skutterudite iridium triarsenide by DFT-LDA → theoretical least direct gap 0.18 eV
L12 FeNi3 [Pm-3m] by PBE0 → lattice constant a 3.556 Å [lab value: a = 3.54 Å (L1_2)]